Q: What does LDA give for orthorhombic Cu7Ni in No. 65 (pressure: 16 GPa)?
A: The calculated band gap E_g is 0.00 eV.

Task: estimate the r²SCAN result for rhombohedral LaSr4 in No. 166.
Answer: density of states within about 0.2 eV of the Fermi energy 1.600 states/eV per atom

Q: What does r²SCAN give for MnFeGaAs in P21 (+2.25% biaxial strain in the (010) plane)?
A: The density of states within about 0.2 eV of the Fermi energy is 0.522 states/eV per atom, the near-E_F spin polarization is -14.09 % and the largest atomic spin magnetic moment is 2.654 μB.

Q: What does PBE give for orthorhombic Ir2Se3 in No. 60 (remark: doubtful: the gap is so narrow that the bands may be crossed or inverted)?
A: The calculated minimum direct band gap is 0.113 eV.

Q: What does PBE give for a two-dimensional crystal of Cl6MnNi2?
A: The magnetization M is 1.00 μ_B/atom.

Measurements on ZrO2 (P42/nmc) find a band gap of 5.8 eV (tetragonal).
Q: What does HSE06@PBE give for ZrO2 in P42/nmc?
A: The calculated band gap E_g is 6.11 eV.

Task: estimate the LDA result for epsilon-Ag3Sn in Pmmn.
Answer: density of states within about 0.2 eV of the Fermi energy 0.265 states/eV per atom

Q: What does GFN1-xTB (tight binding) give for Pb6SSe3Te2 in Pm (+1.5% uniaxial strain along [001])?
A: The average volume per atom is 27.0 Å3/atom.